DFT results

PBE predicts that HfSi3O8 (P2/m) (remark: doubtful: it includes the strain energy of another functional's geometry) has an E_f of -2.7 eV per atom.